| Compound | Symmetry | Functional | Maximum absolute local magnetic moment on Ru (atomic-sphere integration) [Bohr magnetons] |
|---|---|---|---|
| trigonal Cl6Cs2NaRu | P-3m1 | HSE06 hybrid DFT | 0.78 |